First-principles data

Formula, System, Functional, Remark, Result
"Si0.5Ge0.5(100), with OH on each dimer's Si and H on its Ge, on alternate sides of the row", "band of the Ge-H stretch of GeH bonded to Ge and two Si (one mode per cell) at the reacting site before the step O-H* + Hf(NMe2)4 → O-Hf(NMe2)3* + HNMe2, 1.2 nm² cell", PBEsol, not checked against measurements; one random arrangement of the alloy, "infrared intensity (per cell, field normal to the surface) 28 km/mol"
bare (110)-oriented Mo, "band of the symmetric C-H stretch of CH3 bonded to Si (one mode per cell) at the reacting site after the step SiHMe3 → SiMe3* + H*, 1.1 nm² cell", r2SCAN+rVV10, not checked against measurements; the product may have lower forms, "infrared intensity (per cell, field normal to the surface) 9.7 km/mol"
amorphous Si3N4 with 4.3 NH2 and 4.3 NH per nm², "band of the scissor of NH2 bonded to Si (3 modes per cell) at the reacting site before the step N-H* + Hf(NMe2)4 → N-Hf(NMe2)3* + HNMe2, 1.2 nm² cell", PBEsol, "not checked against measurements; one small patch, and a learned potential made the glass", "infrared intensity (per cell, field normal to the surface) 67 km/mol"
clean (-111) surface of HfO₂ in the monoclinic phase, "band of the antisymmetric Mo-F stretch of F bonded to Hf and Mo (one mode per cell) at the reacting site after the step MoF6 → MoF5* + F*, 1.3 nm² cell", rev-vdW-DF2, "not checked against measurements; other bonds also changed, which the equation doesn't show; the product may have lower forms; less sure, as it couples to atoms that were held", "infrared intensity (per cell, field normal to the surface) 0.0 km/mol"
low-cristobalite SiO₂(101) (single-silanol coverage: 4.9 nm⁻²), "band of the O-H stretch of weakly hydrogen-bonded OH bonded to Si (the lower in wavenumber of 2 such; 2 modes per cell) at the reacting site before the step O-H* + SiMe3(OMe) → O-SiMe2(OMe)* + CH4, 1.6 nm² cell", r2SCAN+rVV10, not checked against measurements, "infrared intensity (per cell, field normal to the surface) 36 km/mol"
bare (100)-oriented Cu, "band of the C-H stretch of CH3 bonded to N (2 modes per cell) at the reacting site after the step SiMe3(NMe2) → SiMe3* + NMe2*, 1.0 nm² cell", rev-vdW-DF2, not checked against measurements; the product may have lower forms, "infrared intensity (per cell, field normal to the surface) 26 km/mol"
bare α-Al2O3(0001), "band of the Mo-O stretch of O bonded to two Al and Mo (mixed with the skeletal bend at Al bonded to six O; one mode per cell) at the reacting site after the step MoF6 → MoF5* + F*, 1.4 nm² cell", PBEsol, "not checked against measurements; the product may have lower forms; rough, from few k-points", "infrared intensity (per cell, summed over both in-plane directions) 150 km/mol"
Si(100)-(2×1)-H phase with all dimers doubly occupied as H–Si–Si–H, "band of the C-H stretch of CH2 bonded to C and N (the highest in wavenumber of 4 such; one mode per cell) at the reacting site after the step Si-H* + Hf(NEt2)4 → Si-Hf(NEt2)3* + HNEt2, 1.2 nm² cell", PBEsol, not checked against measurements; the product may have lower forms, "infrared intensity (per cell, field normal to the surface) 2.2 km/mol"